Task: estimate the PBEsol result for Na$_{4}$SnO$_{4}$ (sodium orthostannate) (P$\bar{1}$) (remark: doubtful).
Answer: hole effective mass (harmonic mean over directions) 7.686 m₀

Q: What does PET-OMAD-S+D3(BJ) (machine-learned potential) give for CdZnSe2 (P3m1)?
A: The single-crystal elastic constant C44 is 16.35 GPa, the Poisson's ratio (Hill) is 0.359, the speed of sound (longitudinal, polycrystalline) is 3.854 km/s, the transverse wave speed c$_{T}$ in a polycrystalline solid is 1.808 km/s and the Debye temperature from elastic constants is 209.0 K.

Task: estimate the PBE result for PrCo8As5 (Pmmn).
Answer: a 3.701 Å, b lattice parameter 10.90 Å and cell length c 9.676 Å

Task: estimate the PBE result for Cd$_{2}$SSe (R3m) (under biaxial strain of +1.5% in the (0001) plane).
Answer: electron effective mass m* 0.08 m₀